Calculated properties

Task: estimate the HSE06 + one-dimensional multiphonon theory result for the complex formed by substitutional Se and a lattice vacancy (Se_Si–V_Si) in Si (N↑ − N↓ equivalent to 2 μB at q = 0 and 1 μB at q = -1) (remark: the spin is unsure; such values missed their lab check badly, and real capture can be far faster).
Answer: direct nonradiative multiphonon electron capture cross section at room temperature, initial charge state 0 2.3e-15 cm², direct nonradiative multiphonon electron capture cross section at T = 150 K, initial charge state 0 3.6e-15 cm², direct nonradiative multiphonon electron capture cross section at T = 450 K, initial charge state 0 1.7e-15 cm², direct multiphonon rate coefficient for electron capture at room temperature into the defect with initial charge q = 0 4.7e-08 cm³/s and activation energy of the electron capture cross-section near 300 K, charge state 0 -0.02 eV

Task: estimate the rev-vdW-DF2//r2SCAN+rVV10 result for BuPO3H2 adsorbed on α-cristobalite SiO2(101) with 4.9 single silanols per nm² (undissociated, 0.61 molecules/nm²) (remark: the same calculation in r2SCAN+rVV10 missed its lab check).
Answer: adsorption energy (negative if bound) -1.30 eV

Q: What does PBEsol ΔSCF on r2SCAN+rVV10 geometries give for a C atom (bonded to 3 H and C; one of 2 alike) of intact adsorbed 3-hexyne on Ru(0001) with a quarter monolayer of atomic oxygen adsorbed at hcp hollows in a (2×2) arrangement (coverage = 0.99/nm2) (remark: its lab check passed, but had no case like this)?
A: The C 1s BE (vs. EF, one-point calibration to experiment) is 284.32 eV.

Task: estimate the ωB97M-V//PBE0-D3(BJ) result for the gas-phase reaction Hf(NHiPr)(NMe2)3 → HfH(NMe2)3 + HN=CMe2 (remark: not checked against measurements).
Answer: molar enthalpy of reaction, Δ_rH_m, at 298 K 172.4 kJ mol⁻¹, G(products) − G(reactants) at 298 K and 1 bar 120 kJ mol⁻¹, G(products) − G(reactants) at 500 K and 1 bar 82 kJ mol⁻¹ and G(products) − G(reactants) at 700 K and 1 bar 43 kJ mol⁻¹

Q: What does r2SCAN with semicore states give for an O atom (bonded to 3 In and 1 Ga at 1.97 to 2.26 Å) in In-Ga-O in the amorphous phase (In:Ga at. ratio 1:1) (quenched structure 4, no defects) (remark: such values missed their lab check; a learned potential made the glass)?
A: The nuclear quadrupole coupling constant C_Q of ¹⁷O is 2.35 MHz.

Q: What does harmonic transition-state theory on optB88-vdW//rev-vdW-DF2 give for the reaction SiHOCH(CH2N(CH3)2)(CH3)* → SiOCH(CH2N(CH3)2)(CH3)* + H* on Ni/Si-terminated NiSi(010) (axes b < a < c) (remark: the same calculation in rev-vdW-DF2 missed its lab check on barriers; the surface itself rearranges; the barrier may be too low, as DFT didn't follow the whole path)?
A: The log10 k_fwd (s⁻¹) at 200 °C is 6.4, the log10 k_fwd (s⁻¹) at 300 °C is 7.6, the log10 k_fwd (s⁻¹) at 400 °C is 8.5 and the 300 °C reverse rate constant per site at unit coverages, log10(k/s⁻¹) is 5.6.

Task: estimate the HSE06 hybrid DFT result for a Si dangling bond (backed by three O) with added Cl near the interface of SiO2 on Si(110) (within non-crystalline SiO2, 4.3 Å from interface no. 2) (remark: one site in one model; the site was built around H, so may be tight; a lower structure may be missing; not checked against measurements).
Answer: defect passivation energy with chemical potentials set by Cl2 molecules (Fermi energy at Si midgap, negative if exothermic) -3.08 eV and passivation energy with HCl, releasing 1/2 H2 (negative if exothermic, Fermi level at Si midgap) -2.10 eV

Q: What does scalar-relativistic ωB97M-V give for an isolated neutral Cd–Hf atom pair (head-on impact, CM-frame energies, lowest electronic state obtained) (remark: not checked against measurements; lacks spin-orbit coupling, which matters here)?
A: The turning-point distance for a collision energy of 1 eV is 2.366 Å, the turning-point distance for a collision energy of 3 eV is 2.130 Å, the turning-point distance for a collision energy of 10 eV is 1.820 Å, the turning-point distance for a collision energy of 30 eV is 1.516 Å and the turning-point distance for a collision energy of 100 eV is 1.213 Å.

Q: What does rev-vdW-DF2 give for Al(CH3CH(CH2)CH3)Br2 adsorbed on Al-terminated Al3Ta(110) (remark: this method missed its lab check)?
A: The adsorption energy E_ads (negative = bound) is -2.23 eV and the formation energy taking Al(s), HBr(g), CH4(g) and H2(g) as the reference states is -1.83 eV.

Q: What does PBE0-D3(BJ)//ωB97X-D3(BJ) give for the gas-phase dissociative electron attachment e⁻ + Mo(tBu)F5 → MoF5⁻ + tBu (remark: not checked against measurements)?
A: The 0 K thermochemical threshold energy is -2.32 eV.

Task: estimate the harmonic transition-state theory on RPBE//rev-vdW-DF2 result for the SiH2F2* → SiHF2* + H* step on the Si-terminated PtSi(011) slab (axes b < a < c) (remark: the reactant is unbound in this method, so this means little).
Answer: log10 k_fwd (s⁻¹) at 200 °C 8.8, log10 k_fwd (s⁻¹) at 300 °C 9.3 and log10 k_fwd (s⁻¹) at 400 °C 9.6

Task: estimate the r2SCAN ΔSCF on r2SCAN+rVV10 geometries result for a C atom (bonded to 3 H and C) of intact adsorbed EtCOOH on bare Rh(111) (coverage 1.01 per nm²) (remark: its lab check passed, but had no case like this; the hole is probably overscreened in this small cell; a charge-transfer final state, so the main line may lie higher).
Answer: C 1s BE (vs. EF, one-point calibration to experiment) 285.59 eV

Q: What does r2SCAN-D4//ωB97X-D3(BJ) give for the gas-phase dissociative electron attachment e⁻ + LaMe2(OH) → LaMe(OH) + CH3⁻ (remark: not checked against measurements)?
A: The 0 K thermochemical threshold energy is 2.51 eV.

Task: estimate the r2SCAN-D4/SMD//B3LYP-D4 with no outer waters and a literature proton hydration energy result for [In(C3H2O4)(H2O)4]⁺(aq) = [In(C3H2O4)(OH)(H2O)3](aq) + H⁺(aq) (ligand, in any protonation state: malonate) (remark: the same calculation in ωB97M-V/SMD missed its lab check; the method's mean absolute error on like measurements is 4.0 log units).
Answer: pKa (25 °C) 1.1

Q: What does HSE06 hybrid DFT give for a single Ti atom adsorbed on a suspended 2H-WSe2 monolayer (remark: a charge is only barely stable)?
A: The favored charge state with the Fermi energy at the gap centre is 1 e, the q_max (stable charge states) is 2 e and the lowest thermodynamically stable charge state is 0.00 e.

Q: What does r2SCAN-D4//ωB97X-D3(BJ) give for the gas-phase dissociative electron attachment e⁻ + InBr3(NCMe) → InBr3⁻ + MeCN (NCMe: acetonitrile) (remark: not checked against measurements)?
A: The 0 K thermochemical threshold energy is -1.67 eV.

Q: What does LAK on r2SCAN geometries give for an O atom (bonded to 1 In, 1 Ga and 1 Zn at 1.79 to 2.10 Å) in a-InGaZnO4 obtained at a quenching rate of 3 K ps⁻¹ (quenched structure 3, no defects) (remark: such values missed their lab check; a learned potential made the glass)?
A: The nuclear quadrupole coupling constant C_Q of ¹⁷O is 4.24 MHz.

Q: What does DFT-LDA give for zinc blende GaN co-doped with 12.5% Mg and 12.5% Hf on the cation sites (zero stress, one Ga36Mg6Hf6N48 special quasirandom structure (SQS)) (remark: not checked against measurements)?
A: The energy relative to the wurtzite phase is 11.7 meV per formula unit.

Q: What does rev-vdW-DF2 give for Al2Br6 sublimation to AlBr3 vapor (per 1/2 mol of Al2Br6) (P21/c molecular crystal with 2 formula units in the primitive unit cell) (remark: this method missed its lab check on differences between like compounds; this functional's sublimation energies depend on the pseudopotentials)?
A: The static sublimation energy without vibrational contributions is 105.3 kJ mol⁻¹ and the Δ_subH at 298 K is 100.5 kJ mol⁻¹.

Q: What does rev-vdW-DF2 give for splitting of Al(C2H5)F2* into AlF2* + C2H5* on the mixed aluminum/rhodium-terminated RhAl(110) surface (remark: this method missed its lab check)?
A: The activation barrier relative to the adsorbed reactant is 0.74 eV and the apparent activation energy relative to the gas-phase reactant is -1.19 eV.

Q: What does r2SCAN-D4//ωB97X-D3(BJ) give for the gas-phase dissociation ZrEtCl3 → ZrEtCl2 + Cl (remark: not checked against measurements)?
A: The bond cleavage energy at 0 K is 5.08 eV.

Task: estimate the transition-state theory on r2SCAN+rVV10 result for the reaction C4H9S* + H* → BuSH at a full inhibitor layer of butanethiol (bound by BuSH + OH* → C4H9S* + H2O; 3.0 per nm²) on hydroxylated monoclinic ZrO2(-111) facet bearing 4.5 bridging OH groups per square nanometer (1.33 nm² supercell) (remark: this method missed its lab check on layers' densities and losses).
Answer: log10 of the desorption rate constant of the gaseous product in s⁻¹ at 250 °C 8.3

Q: What does DFT (PBEsol) give for interstitial Cu in BN (space group F-43m) (in the lowest form on its migration path) (remark: not checked against measurements)?
A: The algebraically smallest eigenvalue of Pij, the elastic dipole tensor, in the +1 charge state with EF at the valence-band edge (positive if the crystal expands) is 22.1 eV, the middle principal elastic dipole moment at charge +1, Fermi level at VBM (sign convention: positive expands the crystal) is 47.9 eV and the largest principal value of the elastic dipole tensor in charge state +1 with the Fermi level at the VBM (positive for lattice expansion) is 47.9 eV.

Q: What does ωB97M-V//ωB97X-D3(BJ) give for the appearance of Ba⁺ from gas-phase BaF under electron impact (co-products: F + 2 e⁻) (remark: not checked against measurements)?
A: The 0 K thermochemical threshold energy is 11.11 eV.